Computed values

Formula & Space group & Functional & Remark & Mixing energy relative to Si3GeO8 and Hf3GeO8 in the C2/m structure [meV atom⁻¹] \\
\hline
Hf2SiGeO8 & P-1 & DFT-r2SCAN & doubtful: it includes the strain energy of another functional's geometry & 68.98 \\